Simulation summary

Crystal; Space group; Functional; Minimum vertical gap Eg,dir in qsGW [eV]
Hg2Cd2TeSe3; C2; QSGW; 0.97